DFT results

Within EAM (force field), Co4Pt3 in #139 is found to have a lowest optical phonon at the zone centre (negative if imaginary) of 57.47 cm⁻¹.
Hf2NbGe2 in #127 was studied in LDA, where its density of states within about 0.2 eV of the Fermi level equals 0.435 states/eV per atom.
K2TeI6 in #148 was studied in optB88-vdW, where its bulk modulus equals 14 GPa.
Ti2InSi in #123 (keeping the Ti2InGa lattice) was studied in r²SCAN, where its bulk modulus equals 102 GPa.
Ag2NiSnS4 in #82 was studied in optB88-vdW, where its density of states within about 0.4 eV of the Fermi level equals 0.579 states/eV per atom and its largest spin moment on one atom equals 0.710 μB.
MnRe2O8 in #164 was studied in PBEsol+SOC (remark: not the ground state), where its net magnetic moment equals 0.45 μB/atom.
Within LDA, KHSO3 in #2 (remark: doubtful) is found to have a hole mass (harmonic mean over directions) of 3.422 m_e.
Within MS0, CrPt4 in #87 (remark: not the ground state) is found to have a net magnetic moment of 0.47 μB/atom.
Within PBEsol, AgCd2InSe4 in Cm is found to have a volume of 27.8 Å³/atom.
Within BEEF-vdW, Cu2HgSiO4 in #31 (uniaxial strain ε = -2.25% along [010]) is found to have an energy relative to the unstrained cell of 1.266 meV/atom and a uniaxial stress, positive in tension of -1.271 GPa.
Ru6BSi2 in #189 was studied in r²SCAN, where its density of states within about 0.2 eV of the Fermi level equals 0.729 states/eV per atom.
Within HSE06, Sr2ZrSnO6 in #12 is found to have a calculated smallest direct gap of 5.829 eV.